DFT results

Task: estimate the r2SCAN+rVV10 result for a Pca2_1 ZrO₂ (110) slab in vacuum (8 cation layers) (polar axis c, at +1.5% biaxial strain, bare) (remark: not checked against measurements).
Answer: polar displacement ratio u_mid/u_bulk (mid-film component along u_bulk) 98 %, abs. IP polar displacement, cations vs. anions, film center 0.264 angstrom and mid-film cation–anion polar displacement (out-of-plane magnitude) 0.000 angstrom